When an ordered monolayer of the thiol C11H24OS (R-SH → RS* + ½ H2, R = 11-hydroxyundecyl) on bare Cu(100) (3.94 molecules per nm², 1 per cell) is calculated with rev-vdW-DF2 (remark: this kind of calculation missed its lab check; without the metal adatoms that real thiolates bind; such tilts were far too large), the tilt angle of the tails relative to the surface normal is 49 degrees.